Relaxed structures from a DFT study of interstitial H near the interface of GeO2 on Ge(111)

They can include metastable forms and reference structures, such as a clean host or a free molecule. Learned potentials proposed many of the starting structures, and made any amorphous part.

A periodic cell (Ge119H5O64, charge -1), relaxed in r2SCAN:
188
Lattice="12.0419 0 0 -2.007 10.4286 0 0.332 0.7601 27.855" pbc="T T T"
Ge 4.194 0.162 0.828
Ge 6.171 3.658 0.814
Ge 4.098 7.213 0.88
Ge 11.901 0.316 0.967
Ge 2.073 3.617 0.995
Ge -0.03 7.147 0.985
Ge 8.133 0.228 1.187
Ge 10.066 3.773 1.158
Ge 8.149 7.28 1.222
Ge 0.004 9.553 1.489
Ge 4.143 2.501 1.634
Ge 2.08 6.022 1.611
Ge 6.086 6.011 1.616
Ge 4.09 9.455 1.828
Ge 0.036 2.583 1.85
Ge 8.079 2.567 1.868
Ge 10.086 6.048 2
Ge 8.082 9.536 2.058
Ge 4.135 2.531 4.125
Ge 2.088 6.026 4.101
Ge 6.106 6.011 4.118
Ge 0.074 9.535 4.059
Ge 0.086 2.565 4.279
Ge 8.097 2.584 4.302
Ge 4.115 9.497 4.263
Ge 10.12 6.032 4.402
Ge 8.123 9.521 4.444
Ge 4.09 4.862 4.946
Ge 2.113 1.393 4.995
Ge 2.06 8.343 4.968
Ge 6.097 1.393 5.061
Ge 10.112 1.441 5.118
Ge 0.126 4.881 5.074
Ge 8.062 4.899 5.108
Ge 6.089 8.293 5.077
Ge 10.167 8.375 5.116
Ge 4.103 4.871 7.414
Ge 2.126 1.403 7.472
Ge 6.124 1.415 7.504
Ge 10.133 1.444 7.542
Ge 0.139 4.878 7.513
Ge 2.093 8.347 7.452
Ge 6.108 8.318 7.524
Ge 8.089 4.903 7.553
Ge 10.159 8.369 7.569
Ge 4.123 0.238 8.28
Ge 8.13 0.228 8.284
Ge 0.098 0.277 8.321
Ge 2.139 3.717 8.331
Ge 6.067 3.734 8.328
Ge 10.13 3.774 8.309
Ge 0.117 7.182 8.341
Ge 4.083 7.161 8.305
Ge 8.118 7.212 8.394
Ge 10.139 3.791 10.743
Ge 2.159 10.676 10.723
Ge 6.156 10.666 10.72
Ge 12.155 0.296 10.765
Ge 2.171 3.738 10.804
Ge 6.07 3.741 10.783
Ge 0.135 7.174 10.781
Ge 4.11 7.155 10.774
Ge 8.117 7.212 10.873
Ge 8.11 2.58 11.426
Ge 0.13 9.527 11.444
Ge 0.107 2.643 11.529
Ge 4.157 9.485 11.511
Ge 8.15 9.559 11.644
Ge 4.124 2.506 11.696
Ge 2.117 6.042 11.714
Ge 6.081 6.027 11.716
Ge 10.154 6.081 11.66
Ge 8.133 2.612 13.819
Ge 0.147 9.522 13.836
Ge 4.226 9.479 13.94
Ge 0.123 2.678 13.959
Ge 10.149 6.061 14.131
Ge 8.183 9.58 14.125
Ge 4.131 2.465 14.209
Ge 6.082 5.972 14.228
Ge 2.073 6.092 14.221
Ge 1.977 1.334 14.739
Ge 10.126 1.56 14.672
Ge 6.278 1.329 14.759
Ge 8.148 4.832 14.771
Ge 10.244 8.431 14.785
Ge 2.153 8.519 14.755
Ge 6.205 8.346 14.875
Ge 3.993 4.766 15.019
Ge 0.063 4.899 15.024
O 9.963 2.198 16.337
H 8.346 4.588 16.254
O 6.9 0.865 16.371
O 1.314 1.135 16.396
O 10.641 8.646 16.525
O 2.181 9.106 16.465
O 3.609 4.137 16.632
O 6.45 8.431 16.648
O 1.376 6.683 17.221
O 4.062 7.172 17.164
Ge -1.246 10.184 17.345
O 6.402 5.701 17.387
Ge 0.357 5.275 17.492
Ge 5.705 7.269 17.742
Ge 2.536 7.878 17.672
Ge 10.223 1.581 17.938
O 9.172 10.544 17.904
Ge 7.027 1.372 18.028
O 6.349 2.982 18.1
Ge 3.118 3.928 18.298
O 1.377 4.179 18.419
O 8.75 4.486 18.441
O 11.137 5.972 18.494
O 3.301 2.212 18.648
Ge 6.995 4.537 18.574
O -0.039 10.021 18.588
O 8.656 1.288 18.652
O 11.125 2.816 18.797
O 4.112 10.631 18.918
O 4.054 4.952 19.316
Ge 9.632 5.721 19.322
O 8.661 7.185 19.304
O 2.58 8.335 19.339
O 5.878 7.803 19.383
Ge 2.509 0.961 19.57
Ge 3.148 9.813 20.096
O 6.647 4.995 20.193
Ge 7.386 7.878 20.294
O 7.751 9.593 20.305
O 1.062 1.394 20.428
Ge 11.814 2.55 20.4
O 1.741 10.707 20.591
Ge 4.999 4.429 20.859
O 9.884 5.304 20.99
O 0.317 4.005 21.172
O 10.46 1.852 21.265
O 4.076 9.481 21.523
O 0.191 6.808 21.644
Ge 7.931 10.665 21.649
H 3.954 2.891 21.8
O 4.711 5.956 21.845
Ge 11.376 5.269 21.908
O 7.259 7.328 21.949
O 3.104 2.486 22.122
O 6.422 10.773 22.521
O 9.208 9.952 22.637
O 0.145 9.571 22.787
Ge 5.894 6.674 22.856
Ge 0.689 7.903 22.898
O 2.402 7.871 23.16
Ge 3.792 8.937 23.157
H 8.552 0.816 23.356
H 11.076 4.976 23.354
O 5.129 7.989 23.748
Ge 2.852 2.692 23.806
O 6.457 5.489 24.093
O 1.5 1.634 24.163
O 2.501 4.346 24.269
O -0.166 7.356 24.333
Ge 8.919 9.705 24.317
Ge -0.229 10.344 24.325
O 3.711 10.28 24.291
O 8.2 8.149 24.571
O 4.232 2.234 24.819
O 7.938 11.032 24.889
O 10.438 9.707 25.16
O 1.108 10.064 25.434
Ge 2.572 11.031 25.373
O 9.836 3.161 25.81
Ge 2.815 5.014 25.842
Ge 6.109 5.42 25.8
O 9.231 5.874 25.85
Ge 0.376 6.747 25.851
O -0.177 5.091 25.973
O 2.111 6.611 25.981
Ge 8.324 7.337 26.093
O 4.446 5.396 26.262
Ge 10.082 1.522 26.36
O 6.687 6.911 26.536
Ge 10.272 4.664 26.602
O 6.799 4.198 26.886
O 3.156 11.148 27.008
O 11.644 1.378 27.15
O 2.266 3.948 27.11
O -0.205 7.761 27.129
H 4.397 8.133 27.221
O 8.707 0.947 27.275
O 8.843 8.417 27.35

A periodic cell (Ge119H5O64, net moment 1 μB), relaxed in r2SCAN:
188
Lattice="12.0419 0 0 -2.007 10.4286 0 0.332 0.7601 27.855" pbc="T T T"
Ge 4.201 0.233 0.679
Ge 4.119 7.225 0.844
Ge 11.915 0.333 0.941
Ge 2.1 3.637 0.945
Ge 6.201 3.685 0.851
Ge 0 7.174 0.955
Ge 10.088 3.779 1.143
Ge 8.15 0.252 1.158
Ge 8.184 7.304 1.202
Ge 0.033 9.583 1.435
Ge 4.16 2.523 1.62
Ge 2.104 6.036 1.583
Ge 6.114 6.044 1.607
Ge 4.081 9.491 1.73
Ge 0.068 2.6 1.82
Ge 8.109 2.58 1.88
Ge 10.118 6.059 1.973
Ge 8.099 9.556 2.038
Ge 0.085 9.551 4.019
Ge 4.139 2.538 4.109
Ge 2.098 6.033 4.076
Ge 6.115 6.029 4.106
Ge 4.102 9.517 4.188
Ge 0.1 2.574 4.252
Ge 8.11 2.591 4.306
Ge 10.132 6.042 4.378
Ge 8.125 9.533 4.425
Ge 4.102 4.869 4.931
Ge 2.067 8.353 4.938
Ge 2.122 1.397 4.981
Ge 6.104 1.396 5.042
Ge 6.082 8.314 5.045
Ge 10.131 1.448 5.11
Ge 0.139 4.886 5.055
Ge 8.074 4.911 5.099
Ge 10.178 8.386 5.088
Ge 4.101 4.868 7.401
Ge 2.09 8.347 7.43
Ge 2.119 1.397 7.46
Ge 6.117 1.408 7.488
Ge 10.134 1.443 7.534
Ge 0.137 4.875 7.496
Ge 8.087 4.905 7.546
Ge 6.096 8.325 7.498
Ge 10.155 8.369 7.548
Ge 4.119 0.234 8.277
Ge 8.131 0.228 8.278
Ge 0.098 0.268 8.325
Ge 2.14 3.71 8.321
Ge 6.068 3.726 8.324
Ge 10.133 3.771 8.306
Ge 0.117 7.177 8.326
Ge 4.081 7.158 8.295
Ge 8.112 7.215 8.38
Ge 10.129 3.78 10.741
Ge 2.137 10.664 10.721
Ge 6.142 10.659 10.716
Ge 2.159 3.724 10.797
Ge 6.052 3.724 10.784
Ge 4.096 7.14 10.766
Ge 0.119 7.159 10.769
Ge 10.127 10.708 10.773
Ge 8.1 7.202 10.866
Ge 8.108 2.569 11.445
Ge 0.104 2.625 11.543
Ge 0.119 9.503 11.457
Ge 4.147 9.473 11.509
Ge 4.113 2.49 11.72
Ge 2.109 6.025 11.717
Ge 6.073 6.009 11.725
Ge 10.145 6.064 11.665
Ge 8.132 9.539 11.666
Ge 8.11 2.6 13.838
Ge 0.114 9.476 13.849
Ge 4.196 9.453 13.931
Ge 0.099 2.656 13.972
Ge 10.136 6.023 14.135
Ge 4.097 2.421 14.241
Ge 6.059 5.933 14.237
Ge 2.055 6.059 14.221
Ge 8.141 9.549 14.151
Ge 10.111 1.531 14.708
Ge 1.942 1.272 14.778
Ge 6.277 1.295 14.784
Ge 8.143 4.809 14.819
Ge 10.217 8.383 14.811
Ge 2.144 8.485 14.778
Ge 6.162 8.299 14.91
Ge 3.974 4.725 15.067
Ge 0.063 4.867 15.06
H 8.319 4.594 16.311
O 6.92 0.858 16.382
O 1.208 1.047 16.394
O 9.948 2.174 16.36
O 2.219 9.108 16.469
O 10.572 8.581 16.552
O 3.522 4.181 16.687
O 6.291 8.365 16.686
O 1.171 6.804 17.226
O 3.913 7.033 17.299
O 6.292 5.621 17.434
Ge -1.326 10.113 17.386
Ge 0.309 5.297 17.528
Ge 2.431 7.881 17.716
Ge 5.583 7.182 17.786
O 9.091 10.483 17.923
Ge 10.191 1.554 17.969
Ge 6.994 1.333 18.057
O 6.253 2.909 18.154
Ge 3.046 3.817 18.33
O 3.082 2.073 18.449
O 1.375 4.321 18.528
O 8.624 4.401 18.498
O 11.002 5.902 18.456
O -0.14 9.943 18.649
O 8.623 1.279 18.681
Ge 6.864 4.477 18.668
O 11.17 2.758 18.787
O 4.095 10.534 18.888
Ge 9.525 5.652 19.333
O 8.548 7.113 19.273
O 5.758 7.726 19.421
O 2.439 8.369 19.375
O 4.102 4.579 19.453
Ge 2.438 0.909 19.578
Ge 3.106 9.818 20.116
O 6.508 4.958 20.268
Ge 7.293 7.799 20.286
O 7.635 9.514 20.295
Ge 11.763 2.493 20.436
O 1.07 1.401 20.52
O 1.755 10.82 20.59
Ge 4.91 4.118 21.004
O 9.812 5.289 21.004
O 10.349 1.782 21.177
H 5.722 2.84 21.208
O 0.217 3.94 21.237
O 4.044 9.448 21.52
O 0.18 6.715 21.649
Ge 7.841 10.602 21.622
O 3.366 3.271 21.713
Ge 11.294 5.23 21.938
O 7.2 7.221 21.929
O 4.736 5.479 22.146
O 6.361 10.705 22.536
O 0.136 9.486 22.587
O 9.18 9.952 22.559
Ge 5.924 6.49 22.879
Ge 0.684 7.846 22.865
O 2.396 7.834 23.139
Ge 3.811 8.866 23.156
H 8.515 0.722 23.382
Ge 3.084 2.909 23.355
H 10.96 4.978 23.384
O 1.768 1.745 23.522
O 5.101 7.822 23.683
Ge -0.119 10.508 23.995
O 2.547 4.358 24.214
O 6.651 5.471 24.154
O 4.457 2.277 24.322
O -0.157 7.382 24.337
Ge 9.017 9.774 24.265
O 3.837 10.182 24.325
O 8.406 8.178 24.551
O 7.942 11.015 24.874
O -1.471 10.031 24.977
Ge 4.654 0.74 25.148
O 1.165 10.245 25.162
O 9.885 3.177 25.767
Ge 2.884 4.995 25.777
Ge 6.196 5.432 25.831
Ge 0.438 6.755 25.829
O 9.272 5.884 25.864
O -0.127 5.108 26.002
O 2.17 6.591 25.953
Ge 8.397 7.369 26.073
O 4.517 5.374 26.219
Ge 10.1 1.536 26.323
O 6.75 6.961 26.515
Ge 10.312 4.667 26.588
O 5.085 1.007 26.827
O 6.877 4.232 26.94
O 11.652 1.392 27.131
O 2.345 3.94 27.07
O -0.117 7.816 27.088
O 8.719 0.995 27.25
H 4.421 8.104 27.18
O 8.91 8.445 27.341

A periodic cell (Ge119H5O64, net moment 1 μB), relaxed in r2SCAN:
188
Lattice="12.0419 0 0 -2.007 10.4286 0 0.332 0.7601 27.855" pbc="T T T"
Ge 4.16 0.221 0.85
Ge 6.16 3.665 0.812
Ge 2.082 3.602 0.948
Ge 4.084 7.212 0.864
Ge 11.884 0.278 0.972
Ge -0.037 7.131 0.974
Ge 10.073 3.729 1.14
Ge 8.107 0.213 1.165
Ge 8.157 7.261 1.206
Ge -0.01 9.539 1.482
Ge 2.07 6.005 1.588
Ge 6.077 6.017 1.602
Ge 4.133 2.526 1.681
Ge 0.048 2.555 1.821
Ge 4.055 9.458 1.801
Ge 8.067 2.552 1.852
Ge 10.082 6.013 1.981
Ge 8.053 9.515 2.049
Ge 2.07 6.012 4.087
Ge 6.087 6.007 4.109
Ge 0.053 9.521 4.054
Ge 4.113 2.537 4.156
Ge 4.082 9.49 4.242
Ge 0.08 2.55 4.259
Ge 8.078 2.569 4.289
Ge 10.105 6.01 4.387
Ge 8.094 9.505 4.435
Ge 2.093 1.377 4.997
Ge 4.07 4.865 4.951
Ge 2.035 8.33 4.961
Ge 6.078 1.381 5.057
Ge 10.096 1.427 5.099
Ge 0.111 4.863 5.061
Ge 8.041 4.885 5.093
Ge 6.056 8.288 5.066
Ge 10.141 8.357 5.1
Ge 4.073 4.863 7.416
Ge 2.095 1.385 7.475
Ge 6.095 1.398 7.501
Ge 10.102 1.427 7.528
Ge 0.113 4.86 7.502
Ge 8.057 4.887 7.541
Ge 2.06 8.333 7.451
Ge 6.068 8.308 7.514
Ge 10.126 8.35 7.557
Ge 4.094 0.226 8.285
Ge 12.105 0.258 8.314
Ge 2.109 3.7 8.327
Ge 6.034 3.718 8.322
Ge 10.101 3.758 8.29
Ge 4.048 7.149 8.303
Ge 0.083 7.163 8.332
Ge 6.091 10.643 8.287
Ge 8.078 7.198 8.375
Ge 10.103 3.774 10.723
Ge 2.121 10.661 10.735
Ge 6.11 10.65 10.731
Ge 2.129 3.717 10.805
Ge 6.028 3.72 10.78
Ge 4.068 7.136 10.77
Ge 0.088 7.155 10.776
Ge 10.102 10.704 10.759
Ge 8.066 7.198 10.853
Ge 8.077 2.574 11.418
Ge 0.086 9.508 11.433
Ge 0.063 2.622 11.525
Ge 4.11 9.456 11.524
Ge 10.095 6.063 11.634
Ge 8.104 9.537 11.642
Ge 4.08 2.497 11.715
Ge 2.074 6.023 11.705
Ge 6.039 6.005 11.705
Ge 8.086 2.612 13.811
Ge 0.093 9.489 13.824
Ge 0.062 2.652 13.958
Ge 4.161 9.432 13.961
Ge 10.063 6.051 14.1
Ge 8.126 9.555 14.126
Ge 4.074 2.433 14.244
Ge 6.018 5.947 14.217
Ge 2.026 6.061 14.211
Ge 1.913 1.295 14.738
Ge 6.24 1.3 14.708
Ge 10.062 1.532 14.67
Ge 8.081 4.818 14.807
Ge 10.188 8.406 14.779
Ge 2.078 8.478 14.785
Ge 6.157 8.309 14.892
Ge 3.943 4.743 15.042
Ge -0.014 4.906 14.959
O 6.985 0.819 16.27
O 9.922 2.142 16.35
H 8.251 4.616 16.307
O 1.265 1.08 16.401
O 10.622 8.586 16.521
O 1.996 9.013 16.508
O 6.486 8.319 16.667
O 3.755 4.347 16.771
O 4.02 7.262 17.221
Ge -1.277 10.122 17.341
Ge 0.224 5.244 17.411
O 1.415 6.523 17.476
O 6.278 5.633 17.639
Ge 5.659 7.265 17.794
Ge 2.457 7.864 17.755
Ge 7.005 1.295 17.932
Ge 10.172 1.485 17.934
O 9.142 10.464 17.925
O 6.316 2.9 17.985
O 1.179 3.944 18.155
Ge 2.92 3.874 18.213
O 10.937 5.858 18.377
O 3.278 2.192 18.524
O 8.598 1.191 18.641
O -0.084 9.986 18.609
Ge 6.815 4.383 18.736
O 3.991 10.552 18.702
O 11.016 2.734 18.816
O 8.553 4.393 18.852
O 8.576 7.181 19.306
Ge 9.551 5.723 19.409
O 2.495 8.368 19.412
Ge 2.517 0.952 19.506
O 3.524 4.9 19.512
O 5.815 7.764 19.453
Ge 3.159 9.86 20.063
Ge 7.347 7.927 20.303
O 7.673 9.635 20.315
O 1.149 1.489 20.435
Ge 11.81 2.537 20.366
O 6.183 4.432 20.369
O 1.791 10.84 20.551
Ge 4.526 4.632 20.911
O 0.321 4.043 21.02
O 9.96 5.518 21.081
O 10.504 1.877 21.335
O 4.137 9.529 21.445
O 0.46 6.717 21.698
H 4.841 10.172 21.663
Ge 7.907 10.708 21.663
O 3.975 3.244 21.83
Ge -0.555 5.282 21.909
O 7.218 7.171 21.879
O 4.54 6.013 21.966
O 6.326 10.872 22.401
O 0.257 9.475 22.599
O 9.169 9.915 22.566
Ge 5.885 6.644 22.886
Ge 0.861 7.863 22.939
O 2.576 7.922 23.205
H 11.218 4.904 23.342
O 2.107 1.791 23.352
Ge 3.397 2.96 23.444
H 6.342 10.999 23.36
O 5.352 8.022 23.803
Ge 0.072 10.576 23.942
O 6.415 5.365 24.019
O 2.74 4.42 24.165
O -0.106 7.424 24.347
Ge 9.161 9.771 24.284
Ge 3.761 8.527 24.395
O 4.664 2.412 24.539
O 8.768 8.104 24.545
O 4.007 10.319 24.512
O -1.347 10.284 24.896
O 7.943 10.852 24.92
O 1.311 10.335 25.162
Ge 4.793 0.843 25.327
O 9.895 3.071 25.749
Ge 2.922 5.008 25.796
Ge 6.182 5.437 25.76
Ge 0.381 6.703 25.838
O -0.159 5.045 25.927
O 9.218 5.751 25.876
O 2.118 6.56 25.94
Ge 8.487 7.316 26.055
O 4.509 5.566 26.203
Ge 10.07 1.435 26.341
O 6.792 6.985 26.327
Ge 10.308 4.562 26.581
O 6.794 4.22 26.88
O 5.095 1.079 27.015
O 2.398 3.913 27.044
O -0.18 7.745 27.101
O 8.664 0.934 27.247
O 11.618 1.304 27.153
H 4.378 8.141 27.195
O 8.924 8.39 27.346

A periodic cell (Ge119H5O64, net moment 1 μB), relaxed in r2SCAN:
188
Lattice="12.0419 0 0 -2.007 10.4286 0 0.332 0.7601 27.855" pbc="T T T"
Ge 4.258 0.2 0.827
Ge 6.231 3.661 0.794
Ge 2.144 3.583 0.939
Ge 4.145 7.196 0.864
Ge 11.976 0.274 0.992
Ge 0.029 7.123 0.979
Ge 10.137 3.728 1.131
Ge 8.178 0.209 1.176
Ge 8.219 7.256 1.178
Ge 0.083 9.529 1.48
Ge 2.133 5.985 1.592
Ge 6.141 6.009 1.605
Ge 4.205 2.508 1.657
Ge 0.111 2.552 1.83
Ge 4.132 9.438 1.807
Ge 8.13 2.548 1.851
Ge 10.14 6.013 1.977
Ge 8.129 9.506 2.039
Ge 0.104 9.526 4.044
Ge 4.155 2.535 4.14
Ge 2.106 6.005 4.09
Ge 6.131 6.008 4.112
Ge 4.127 9.486 4.242
Ge 0.12 2.553 4.267
Ge 8.12 2.567 4.287
Ge 10.139 6.011 4.386
Ge 8.145 9.5 4.427
Ge 4.113 4.861 4.946
Ge 2.138 1.376 4.99
Ge 6.118 1.377 5.048
Ge 2.08 8.326 4.954
Ge 10.136 1.42 5.094
Ge 0.143 4.862 5.07
Ge 8.082 4.878 5.096
Ge 6.106 8.294 5.062
Ge 10.195 8.356 5.094
Ge 4.095 4.86 7.418
Ge 2.085 8.331 7.446
Ge 2.115 1.382 7.471
Ge 6.118 1.394 7.496
Ge 10.121 1.419 7.527
Ge 0.124 4.854 7.518
Ge 8.08 4.883 7.546
Ge 6.098 8.311 7.512
Ge 10.15 8.351 7.553
Ge 12.124 0.256 8.32
Ge 2.127 3.696 8.33
Ge 6.056 3.711 8.325
Ge 10.111 3.74 8.315
Ge 0.106 7.163 8.328
Ge 4.078 7.151 8.295
Ge 6.11 10.643 8.302
Ge 2.107 10.651 8.28
Ge 8.104 7.197 8.367
Ge 2.116 10.662 10.732
Ge 2.127 3.712 10.812
Ge 6.022 3.713 10.789
Ge 10.085 3.749 10.76
Ge 4.092 7.141 10.763
Ge 0.091 7.154 10.771
Ge 8.066 7.196 10.839
Ge 6.113 10.652 10.756
Ge 10.095 10.707 10.773
Ge 0.083 9.506 11.424
Ge 8.046 2.563 11.493
Ge 4.104 9.457 11.518
Ge 0.066 2.623 11.562
Ge 10.094 6.056 11.607
Ge 8.108 9.519 11.65
Ge 4.077 2.495 11.724
Ge 2.095 6.031 11.668
Ge 6.054 5.994 11.708
Ge 0.077 9.493 13.815
Ge 8.037 2.596 13.912
Ge 0.053 2.683 14.005
Ge 4.142 9.44 13.951
Ge 10.047 6.052 14.054
Ge 8.108 9.538 14.134
Ge 6.019 5.938 14.219
Ge 2.074 6.073 14.156
Ge 4.046 2.428 14.254
Ge 10.053 1.517 14.655
Ge 1.891 1.29 14.759
Ge 6.17 1.263 14.809
Ge 10.18 8.382 14.754
Ge 2.064 8.476 14.777
Ge 8.091 4.836 14.855
Ge 0.017 5 14.908
Ge 6.112 8.298 14.884
Ge 3.953 4.736 15.067
O 9.811 2.033 16.36
H 8.271 4.744 16.365
O 6.518 0.617 16.477
O 1.281 1.016 16.451
O 10.672 8.496 16.515
O 1.89 8.978 16.525
O 6.282 8.359 16.688
O 3.742 4.405 16.838
Ge 0.153 5.441 17.344
Ge -1.299 10.034 17.314
O 3.84 7.192 17.453
O 6.694 3.061 17.681
O 6.215 5.728 17.816
Ge 10.129 1.34 17.905
Ge 5.527 7.333 17.868
Ge 2.314 7.943 17.858
O 9.113 10.334 17.892
Ge 6.992 1.367 17.958
O 1.051 4.041 18.009
O 10.586 5.681 18.011
O 1.101 6.742 18.089
Ge 2.773 3.956 18.193
O 3.119 2.252 18.525
O 8.563 0.963 18.585
O -0.174 9.987 18.692
O 10.934 2.608 18.785
Ge 6.806 4.406 18.778
O 8.475 7.373 19.099
O 5.945 0.856 19.261
O 8.448 4.549 19.315
Ge 9.492 5.954 19.322
Ge 2.25 1.065 19.44
O 2.47 8.727 19.427
O 5.723 7.998 19.477
O 3.268 4.861 19.627
O 5.934 4.01 20.241
Ge 7.316 8.008 20.248
Ge 3.151 10.1 20.194
Ge 11.599 2.578 20.386
O 1.003 1.587 20.504
O 7.676 9.683 20.477
O 3.622 0.658 20.623
O 0.087 4.148 20.866
Ge 4.394 4.475 20.889
O 10.166 6.192 20.899
H 3.832 1.518 21.097
O 10.343 1.945 21.413
O 7.239 6.926 21.64
O 0.735 6.667 21.741
O 3.904 9.873 21.712
O 3.868 3.058 21.839
Ge -0.57 5.473 21.808
Ge 7.908 10.736 21.838
O 4.56 5.854 21.928
O 0.461 9.483 22.626
O 9.325 10.068 22.624
Ge 5.947 6.537 22.763
O 6.431 10.773 22.753
Ge 1.013 7.848 22.974
H 11.034 5.072 23.193
Ge 4.021 9.031 23.255
O 2.707 7.891 23.355
O 2.097 1.717 23.471
Ge 3.393 2.879 23.54
O 5.442 8.052 23.463
H 6.621 10.984 23.681
O 6.455 5.364 23.981
Ge 0.146 10.49 24.035
O 2.819 4.393 24.171
O -0.004 7.429 24.333
Ge 9.249 9.753 24.326
O 4.741 2.291 24.487
O 8.789 8.092 24.484
O 4.13 10.223 24.526
O -1.238 10.112 24.992
O 8.058 10.84 24.985
O 1.415 10.257 25.214
Ge 4.906 0.742 25.336
O 9.989 3.07 25.733
Ge 6.24 5.438 25.74
Ge 2.974 5.022 25.806
O 9.272 5.744 25.825
Ge 0.455 6.709 25.846
O -0.106 5.058 25.877
O 2.189 6.572 25.937
Ge 8.537 7.306 26.013
O 4.577 5.522 26.198
O 6.83 7.007 26.24
Ge 10.168 1.457 26.385
Ge 10.372 4.573 26.565
O 6.888 4.236 26.848
O 5.266 1.026 26.99
O 2.441 3.902 27.022
O -0.128 7.738 27.1
O 11.727 1.315 27.16
H 4.458 8.121 27.202
O 8.741 0.967 27.253
O 8.974 8.377 27.301

A periodic cell (Ge119H5O64, charge -1), relaxed in r2SCAN:
188
Lattice="12.0419 0 0 -2.007 10.4286 0 0.332 0.7601 27.855" pbc="T T T"
Ge 4.201 0.253 0.693
Ge 6.2 3.707 0.857
Ge 4.117 7.245 0.855
Ge 11.917 0.352 0.95
Ge 2.101 3.657 0.957
Ge -0.001 7.195 0.963
Ge 8.149 0.27 1.167
Ge 10.088 3.799 1.156
Ge 8.182 7.325 1.211
Ge 0.031 9.604 1.445
Ge 4.158 2.545 1.629
Ge 2.099 6.058 1.593
Ge 6.111 6.066 1.616
Ge 4.079 9.512 1.741
Ge 0.066 2.62 1.83
Ge 8.104 2.6 1.885
Ge 10.115 6.083 1.981
Ge 8.097 9.578 2.046
Ge 0.086 9.571 4.032
Ge 4.14 2.558 4.12
Ge 6.115 6.048 4.115
Ge 2.097 6.053 4.087
Ge 4.103 9.537 4.2
Ge 0.101 2.594 4.264
Ge 8.11 2.61 4.313
Ge 10.133 6.062 4.388
Ge 8.126 9.551 4.433
Ge 4.097 4.891 4.937
Ge 2.064 8.374 4.948
Ge 2.12 1.419 4.991
Ge 6.101 1.417 5.051
Ge 10.127 1.468 5.117
Ge 0.135 4.907 5.066
Ge 8.071 4.931 5.103
Ge 6.079 8.335 5.052
Ge 10.175 8.406 5.098
Ge 4.101 4.888 7.408
Ge 2.091 8.367 7.441
Ge 2.121 1.418 7.472
Ge 6.119 1.427 7.498
Ge 10.135 1.461 7.541
Ge 0.138 4.895 7.509
Ge 8.088 4.923 7.55
Ge 6.097 8.344 7.506
Ge 10.158 8.388 7.559
Ge 8.127 0.247 8.283
Ge 0.094 0.29 8.33
Ge 4.117 0.255 8.284
Ge 2.137 3.732 8.331
Ge 6.063 3.748 8.325
Ge 10.128 3.791 8.308
Ge 0.114 7.199 8.335
Ge 4.078 7.178 8.299
Ge 8.109 7.234 8.383
Ge 10.129 3.796 10.744
Ge 2.141 10.685 10.73
Ge 6.145 10.677 10.722
Ge 12.139 0.298 10.779
Ge 2.16 3.744 10.81
Ge 6.055 3.744 10.785
Ge 0.122 7.181 10.781
Ge 4.099 7.163 10.772
Ge 8.102 7.221 10.87
Ge 8.098 2.59 11.435
Ge 0.095 2.647 11.538
Ge 0.115 9.528 11.457
Ge 4.142 9.494 11.507
Ge 4.108 2.513 11.716
Ge 2.105 6.048 11.717
Ge 6.067 6.029 11.717
Ge 10.139 6.084 11.66
Ge 8.128 9.56 11.661
Ge 8.11 2.612 13.831
Ge 0.121 9.497 13.853
Ge 4.201 9.479 13.934
Ge 0.101 2.667 13.97
Ge 10.128 6.045 14.133
Ge 4.098 2.443 14.243
Ge 6.057 5.955 14.233
Ge 2.059 6.083 14.229
Ge 8.145 9.564 14.151
Ge 10.099 1.55 14.685
Ge 1.935 1.3 14.763
Ge 6.258 1.323 14.771
Ge 8.126 4.827 14.798
Ge 10.209 8.408 14.795
Ge 2.139 8.512 14.768
Ge 6.153 8.323 14.891
Ge 3.966 4.747 15.047
Ge 0.049 4.891 15.035
O 9.945 2.188 16.349
H 8.306 4.608 16.289
O 6.91 0.889 16.376
O 1.217 1.071 16.394
O 10.576 8.598 16.542
O 2.22 9.126 16.469
O 3.59 4.2 16.692
O 6.29 8.392 16.676
O 1.176 6.815 17.236
O 3.918 7.048 17.308
O 6.309 5.65 17.441
Ge -1.319 10.131 17.369
Ge 0.309 5.305 17.503
Ge 2.435 7.898 17.709
Ge 5.591 7.21 17.776
O 9.102 10.501 17.927
Ge 6.997 1.357 18.047
Ge 10.193 1.566 17.95
O 6.257 2.932 18.177
Ge 3.058 3.835 18.311
O 3.109 2.091 18.446
O 1.377 4.312 18.491
O 8.63 4.419 18.515
O 11.023 5.906 18.474
O -0.138 9.96 18.642
O 8.627 1.292 18.671
Ge 6.87 4.503 18.672
O 11.16 2.774 18.779
O 4.106 10.56 18.895
Ge 9.538 5.672 19.335
O 8.563 7.135 19.279
O 5.769 7.753 19.415
O 2.446 8.388 19.372
O 4.081 4.604 19.463
Ge 2.444 0.927 19.561
Ge 3.106 9.839 20.109
O 6.501 4.984 20.27
Ge 7.3 7.82 20.282
O 7.648 9.535 20.3
Ge 11.769 2.513 20.417
O 1.08 1.426 20.508
O 1.752 10.835 20.586
Ge 4.904 4.143 20.999
O 9.816 5.32 21.013
O 10.366 1.805 21.186
H 5.713 2.864 21.204
O 0.223 3.962 21.216
O 4.04 9.474 21.522
Ge 7.853 10.625 21.622
O 3.365 3.292 21.723
O 0.193 6.733 21.653
Ge 11.305 5.245 21.933
O 7.2 7.244 21.927
O 4.733 5.501 22.148
O 6.372 10.73 22.538
O 0.137 9.503 22.592
O 9.187 9.975 22.568
Ge 5.925 6.511 22.876
Ge 0.688 7.864 22.872
O 2.4 7.856 23.15
Ge 3.813 8.891 23.156
H 8.53 0.739 23.387
Ge 3.084 2.928 23.363
H 10.984 4.984 23.381
O 1.769 1.762 23.528
O 5.106 7.848 23.679
Ge -0.117 10.525 24
O 2.54 4.373 24.222
O 6.651 5.492 24.153
O 4.455 2.297 24.333
O -0.157 7.4 24.34
Ge 9.018 9.797 24.273
O 3.84 10.205 24.327
O 8.409 8.2 24.556
O 7.944 11.039 24.88
O -1.468 10.05 24.984
Ge 4.656 0.758 25.158
O 1.169 10.26 25.163
O 9.881 3.198 25.776
Ge 2.878 5.014 25.784
Ge 6.195 5.454 25.831
Ge 0.432 6.775 25.837
O 9.269 5.905 25.871
O -0.134 5.127 26.002
O 2.164 6.611 25.955
Ge 8.395 7.391 26.08
O 4.513 5.402 26.208
Ge 10.096 1.558 26.335
O 6.745 6.986 26.509
Ge 10.308 4.687 26.602
O 5.086 1.022 26.834
O 6.873 4.256 26.94
O 11.65 1.412 27.137
O 2.344 3.962 27.077
O -0.123 7.836 27.093
H 4.417 8.126 27.191
O 8.714 1.013 27.254
O 8.904 8.469 27.345
